Computed values

[DFT-HSE06] F6 Mo1 Ni1 (space group R-3): elastic Debye temperature = 343.8 K